First-principles data

When a neutral native Cs interstitial (Cs_i) in trigonal CsTiO6I (#149) (27-atom host supercell, chemical potentials taken from the elemental phases) is calculated with r²SCAN, the formation energy is -1.27 eV.
We ran MACE-MPA-0 (machine-learned potential) on a neutral vacancy on the Ag sublattice (V_Ag) in tetragonal KAgF4 (#140) (24-atom host supercell, chemical potentials taken from the elemental phases) and found that its formation energy is 5.67 eV.
We ran HSE06 on a neutral vacancy on the Ta sublattice (V_Ta) in hexagonal Ti3Ta2Ge3 (#193) (32-atom host supercell, chemical potentials taken from the elemental phases) (remark: doubtful: it includes the strain energy of another functional's geometry) and found that its formation energy is 1.61 eV.
When a neutral vacancy on the Si sublattice (V_Si) (site 2 of 2) in tetragonal ZrTiPt2Si2 (#115) (48-atom host supercell, chemical potentials taken from the elemental phases) is calculated with r²SCAN, the formation energy is 4.02 eV.
When a neutral vacancy on the As sublattice (V_As) (site 2 of 4) in rhombohedral B5SbAs4 (#160) (30-atom host supercell, chemical potentials taken from the elemental phases) is calculated with PBEsol, the formation energy is 5.77 eV.
When a neutral N vacancy (next to 3 Ga and 1 In) in In2Ga4N5As (P3) (36-atom cell, from the pure elements) is calculated with SevenNet-l3i5+D3(BJ) (machine-learned potential), the formation energy is 2.27 eV.
We ran HSE06 on a neutral vacancy on the Pt sublattice (V_Pt) (site 2 of 5) in monoclinic Pt5Pd7 (#8) (36-atom supercell, Pd-rich conditions) (remark: doubtful: it includes the strain energy of another functional's geometry) and found that its formation energy is 1.13 eV.
When a neutral Sb-on-Te antisite in Sb4Te2S (R-3m) (28-atom cell, from the pure elements) is calculated with r²SCAN+D4 (remark: doubtful: it includes the strain energy of another functional's geometry), the formation energy is 0.36 eV.
When a neutral vacancy on the N sublattice (V_N) (site 4 of 5) in monoclinic Ga6N5As (#8) (24-atom host supercell, chemical potentials taken from the elemental phases) is calculated with r²SCAN, the formation energy is 3.37 eV.
We ran vdW-DF3-opt1 on a neutral In-on-Sr antisite (In_Sr) (12-fold site) in trigonal Sr9In3O2 (#164) (28-atom host supercell, chemical potentials taken from the elemental phases) (remark: doubtful: it includes the strain energy of another functional's geometry) and found that its formation energy is 0.80 eV.
When a neutral C-on-N antisite (C_N) (site 3 of 3) in tetragonal Ti2Nb2CN3 (#99) (32-atom host supercell, chemical potentials taken from the elemental phases) is calculated with r²SCAN+SOC, the formation energy is 0.82 eV.
When a neutral Mo-on-Mn antisite in MoMnGaN (P-3m1) (32-atom cell, from the pure elements) is calculated with PBEsol, the formation energy is 0.56 eV.
When a neutral vacancy on the In sublattice (V_In) in monoclinic In2Ga3As5 (#8) (30-atom host supercell, chemical potentials taken from the elemental phases) is calculated with MACE-MPA-0 (machine-learned potential), the formation energy is 1.92 eV.
We ran BEEF-vdW on a neutral vacancy on the Ge sublattice (V_Ge) (next to 2 S, 2 Se and 2 Te) in monoclinic Ge6SSeTe4 (#6) (24-atom host supercell, chemical potentials taken from the elemental phases) (remark: doubtful: it includes the strain energy of another functional's geometry) and found that its formation energy is 0.33 eV.
We ran r²SCAN+D3(BJ)-ATM on a neutral vacancy on the O sublattice (V_O) (next to 3 Ti) in orthorhombic TiNbO4 (#51) (24-atom host supercell, chemical potentials taken from the elemental phases) and found that its formation energy is 5.72 eV.
When a neutral vacancy on the Al sublattice (V_Al) (site 1 of 4) in monoclinic In3GaAl4As8 (#6) (32-atom host supercell, chemical potentials taken from the elemental phases) is calculated with r²SCAN, the formation energy is 4.28 eV.
We ran MACE-MPA-0 (machine-learned potential) on a neutral vacancy on the Ni sublattice (V_Ni) in L21 ScNi2Ga (32-atom host supercell, chemical potentials taken from the elemental phases) and found that its formation energy is 0.49 eV.
We ran SevenNet-l3i5 (machine-learned potential) on a neutral vacancy on the Nb sublattice (V_Nb) (site 4 of 5) in monoclinic Nb11Mo (#12) (36-atom supercell, Mo-rich conditions) and found that its formation energy is 2.69 eV.
We ran LDA on a neutral vacancy on the Lu sublattice (V_Lu) in monoclinic LuBiO4 (#15) (24-atom host supercell, chemical potentials taken from the elemental phases) (remark: doubtful: it includes the strain energy of another functional's geometry) and found that its formation energy is 15.21 eV.
We ran MACE-MPA-0 (machine-learned potential) on a neutral Ru-on-Cu antisite (Ru_Cu) (site 3 of 3) in tetragonal RuCu3Zn4 (#123) (32-atom host supercell, chemical potentials taken from the elemental phases) and found that its formation energy is 0.58 eV.
When a neutral Hg vacancy in CdHgSe2 (I-42d) (32-atom cell, from the pure elements) is calculated with r²SCAN, the formation energy is 2.52 eV.
We ran r²SCAN on a neutral vacancy on the Te sublattice (V_Te) (site 2 of 3) in monoclinic Pt3PdTe8 (#12) (36-atom host supercell, chemical potentials taken from the elemental phases) and found that its formation energy is 1.72 eV.
When a neutral vacancy on the Pd sublattice (V_Pd) in rhombohedral Sc3Pd2 (#148) (30-atom supercell, Sc-rich conditions) is calculated with OFR2 (remark: doubtful: it includes the strain energy of another functional's geometry), the formation energy is 0.57 eV.
We ran optB88-vdW on a neutral vacancy on the Sb sublattice (V_Sb) (site 2 of 4) in monoclinic InGa4AlSb6 (#8) (36-atom host supercell, chemical potentials taken from the elemental phases) (remark: doubtful: it includes the strain energy of another functional's geometry) and found that its formation energy is 2.35 eV.